DFT results

compound  symmetry  system  expt.  method  remark  result
trigonal B₄P₂AsSb  P3m1  -  -  WC  -  formation energy per atom 0.0 eV/atom
tetragonal Zr₂SiGeO₈  I4̄m2  -  -  PBEsol  -  incompressibility 212 GPa
Sr4GeTeI2  P2/m  -  -  r2SCAN  -  conduction-band effective mass 0.37 m_e
orthorhombic Pd-Sn compound Pd₄Sn  Cmmm  -  -  HSE06  -  incompressibility 140 GPa
rhombohedral HfTeH₂  R3m  -  -  optB88-vdW  -  incompressibility 93 GPa
tetragonal W-Mo-Ru compound W₃Mo₂Ru  P4/mmm  -  -  optB88-vdW  -  density of states N(E) averaged over approximately E_F ± 0.2 eV 0.961 states/eV per atom
CaYRh2  Fm-3m  on the lattice of CaYPt2  -  PBEsol  -  λ_ep 0.109; 300 K electron mean free path 31.73 nm
K2NiF4-type ZrBa₂O₄  -  -  -  r2SCAN  -  softest optical mode frequency at q = 0 (negative if unstable) 82.52 cm-1; lattice thermal conductivity (κ_xx + κ_yy + κ_zz)/3 at 300 K 3.792 W/(m·K); 300 K lattice thermal conductivity (LTC) transverse to the c axis 4.125 W/(m·K); orientation-averaged phonon thermal conductivity at 300 K for isotopically pure material 3.807 W/(m·K)
tetragonal Al₆PAs₅  P4̄m2  1 GPa  -  HSE06  -  theoretical lowest direct band-gap energy E_dir 2.097 eV
SiGe  P63mc  +0.5% biaxial strain in the (10-10) plane  -  PET-MAD-S 1.6 (machine-learned potential)  -  atomic volume 22 Å³ per atom
trigonal thallium cadmium rhodium chloride (TlCdRhCl₆)  P312  (101̄0) in-plane biaxial strain of +1%  -  SCAN+rVV10  -  E(ε) − E(0) 0.215 meV/atom; mean in-plane normal stress in the tension-positive convention 0.304 GPa
Ir2Cu  I4/mmm  -  -  PET-OMAD-S (machine-learned potential)  -  softest optical mode frequency at q = 0 (negative if unstable) 138.5 cm-1
monoclinic SeO₃  P2₁/c  -  -  HSE06+D3(BJ)  -  softest optical mode frequency at q = 0 (negative if unstable) 41.11 cm-1
cinnabar (HgS)  P3₂21  (112̄0) in-plane biaxial strain of +1.6%  -  r²SCAN+D3(BJ)  -  E(ε) − E(0) 1.859 meV/atom; mean in-plane normal stress in the tension-positive convention 0.754 GPa
tetragonal lead nickel tin oxide (PbNi₂Sn₂O₇)  I4/mmm  in the BaNi₂Sn₂O₇ lattice  -  HSE06  -  magnetic moment 0.3 μB/atom
orthorhombic Ca-Pt-Au-Al compound Ca₂PtAu₅Al₄  Cmmm  -  -  r2SCAN  -  formation energy per atom -0.7 eV/atom
tetragonal lanthanum scandium indium nitride (La₅ScIn₂N₂)  I4/mmm  -  -  LDA  -  density of states N(E) averaged over approximately E_F ± 0.2 eV 0.575 states/eV per atom
tetragonal indium gallium telluride (InGaTe₂)  I4/mcm  -0.5% axial strain in the [100] direction  -  BEEF-vdW  doubtful: the gap is so narrow that the bands may be crossed or inverted  theoretical lowest direct band-gap energy E_dir 0.121 eV
orthorhombic hafnium silicide (HfSi)  Cmcm  -  HfSi (Pnma): formation enthalpy -142 kJ/mol, or -0.737 eV/atom (298 K)  HSE06  -  formation energy per atom -0.9 eV/atom
monoclinic Ge₂SSe₃  Cm  (001) in-plane biaxial strain of -1.2%  -  SevenNet-l3i5+D3(BJ) (machine-learned potential)  doubtful: it relaxed to a cell whose proportions differ from the given one's by over 8%  atomic volume 26 Å³ per atom
monoclinic gallium aluminum telluride (GaAl₂Te₃)  C2/m  -  -  rVV10  -  conduction-band effective mass 0.18 m_e
orthorhombic Al₃NPAs  Imm2  (001) in-plane biaxial strain of -2%  -  HSE06  -  theoretical band-gap energy 0.8 eV
rhombohedral In₅N₄P  R3m  -2.25% [0001] uniaxial strain, lateral dimensions fixed  -  optB88-vdW  -  density of states N(E) averaged over approximately E_F ± 0.2 eV 0.067 states/eV per atom
alarsite (AlAsO₄)  -  (0001) in-plane biaxial strain of +0.75%  -  HSE06  -  theoretical band-gap energy 6.3 eV